Calculated properties

crystal; symmetry; method; magnetic moment [μB/atom]
CeBN2; P-1, no. 2; DFT-r2SCAN; 0.25